CHCHCH2O* dissociation to CCHCH2O* + H* at the (0001) surface of cobalt
functional: harmonic transition-state theory on r2SCAN+rVV10//rev-vdW-DF2
remark: the same calculation in rev-vdW-DF2 missed its lab check on barriers
lg(k_fwd/s⁻¹) at 200 °C: 11.6
lg(k_fwd/s⁻¹) at 300 °C: 11.9
lg(k_fwd/s⁻¹) at 400 °C: 12.1
log₁₀(k_−1/s⁻¹), reverse step, per site with θ = 1 for each reacting adsorbate, T = 300 °C: 8.1

CH2CHCCH adsorbate on Al3Ta(110), Al-terminated
functional: r2SCAN+rVV10//rev-vdW-DF2
remark: the same calculation in rev-vdW-DF2 missed its lab check on binding energies
harmonic-oscillator adsorption free energy at 10 Pa, 200 °C: -0.76 eV
harmonic-oscillator adsorption free energy at 10 Pa, 300 °C: -0.45 eV
harmonic-oscillator adsorption free energy at 10 Pa, 400 °C: -0.14 eV

SiO2 in the amorphous state, one Ar atom, single-cell bottleneck in a ring containing 9 silicon and 9 oxygen atoms, center-to-nearest-atom distance 2.57 Å in the pristine glass, closest approach 2.78 Å between Ar and O
functional: PBE0-D3(BJ) on r2SCAN+rVV10 geometries
remark: not checked against measurements; a learned potential made the glass
activation energy for permeation, from the gas phase to the top of the easiest path through the glass: 0.20 eV
migration energy Em (deepest site to the peak of the lowest-barrier path across the glass): 0.42 eV

amorphous indium gallium zinc oxide with an atomic ratio of In:Ga:Zn = 1:4:1, Ga atom (bonded to 4 O; 3.33 Å from the defect) at an O vacancy holding two H (charge +2; as one H on metal and a hydroxyl; the missing O was bonded to 1 In and 2 Ga; nearest metals Ga at 1.6 Å, Ga at 2.0 Å, In at 2.6 Å, Ga at 3.2 Å and Ga at 3.3 Å)
functional: LAK on r2SCAN geometries
remark: such values missed their lab check; a learned potential made the glass
⁷¹Ga quadrupole coupling C_Q (eQV_zz/h): 16.4 MHz

the gas-phase dissociative electron attachment e⁻ + CoBr3 → CoBr2⁻ + Br
functional: r2SCAN-D4//ωB97X-D3(BJ)
remark: not checked against measurements
reaction threshold energy from thermochemistry at 0 K: -0.51 eV

La-substituted ZnO (P63mc, Zn-site dopant fraction 6.25%, dopant concentration 2.6×10²¹ cm⁻³), periodic dopants in charge state q = 0, undoped lattice parameters from r2SCAN, w/o SOC
functional: r²SCAN
remark: the same calculation in HSE06 missed its lab check
optical effective mass along the c axis (undoped host, rigid bands, same electron concentration): 0.570 mₑ
rigid-band optical mass m*_opt perpendicular to c of the undoped crystal at matched electron density: 0.592 mₑ

the aqueous oxidation of the Si-Ge bond of SiF3-GeH3 (a cluster model of SiGe) by peracetic acid, 3 further explicit waters, etchant at 1 mol/L, an alternative to the lowest path found, multistep oxidation
functional: PBE0-D3(BJ)/SMD//B3LYP-D4
remark: this method missed its lab check; ωB97M-V's barriers for Ge and SiGe are far above those from measured etch rates
Gibbs free energy barrier at 25 °C (largest rise from the reactants or any preceding minimum): 56.1 kJ mol⁻¹

reactant-complex minimum on the gas-phase potential energy surface for the silylation GaF3 + Si2H6 → Ga(SiH3)F2 + SiH3F, calculated as a singlet
functional: PBE0-D3(BJ)//ωB97X-D3(BJ)
remark: not checked against measurements
ΔH(298 K) relative to separated reactants: -38.8 kJ mol⁻¹